Simulation summary

[hybrid DFT (HSE06)] 4H-SiC, vanadium dopant on a silicon site adjacent to a boron dopant on a carbon site, ground-state configuration in each charge state (remark: not checked against measurements): algebraically smallest eigenvalue of P_ij, the elastic dipole tensor, in the -1 charge state with E_F at the valence-band edge (positive if the crystal expands) = 7.8 eV, middle of the three eigenvalues of the elastic dipole P, charge state q = -1, Fermi level pinned at the VBM, P > 0 for expansion = 13.2 eV, largest eigenvalue of the defect force-dipole tensor at charge -1, with the Fermi level at the valence band edge (positive when the defect expands the lattice) = 15.2 eV